First-principles data

vdW-DF3-opt1 predicts that a neutral Se_S center in Zn2HgSSe2 in No. 119 (30-atom host supercell) has a calculated widest gap near the Fermi level of 0.243 eV and a calculated gap between filled and empty levels of 0.243 eV.
LDA gives an ultrathin sheet of Sb6SeTe8 an ionization potential of 5.3 eV.
r²SCAN gives a neutral Sn_Ca center (site 1 of 3) in SnAu2Ca5 in No. 69 (32-atom host supercell) a mean outward shift of the defect site's first shell of neighbours of 0.052 Å and a largest shift of a host atom of 0.190 Å.
PBEsol predicts that a neutral Ag_Al center (site 1 of 3) in Al4ZnAg3Ba2 in No. 115 (40-atom host supercell) has a mean outward shift of the defect site's first shell of neighbours of 0.118 Å and a largest shift of a host atom of 0.120 Å.
WC predicts that Mo3NbTa2 in No. 123 has a density of states within about 0.2 eV of the Fermi level of 0.657 states/eV per atom.
LDA gives a Te_Se center in Ti3NSe in No. 63 (1 in every 6 substituted) a density of states within about 0.4 eV of the Fermi level of 0.660 states/eV per atom.
PBEsol gives VCr3Al5 in Imm2 a spin polarisation near the Fermi level of -1.17 %, a highest zone-centre vibration of the computed cell of 379.6 cm⁻¹, a largest spin moment on one atom of 0.771 μB, a Poisson's ratio (Hill average) of 0.268, a longitudinal speed of sound in a polycrystal of 7.027 km/s and a transverse speed of sound in a polycrystal of 3.954 km/s.
vdW-DF2 gives Ni2MnMgN in No. 123 a net moment of 0.4 μB per atom.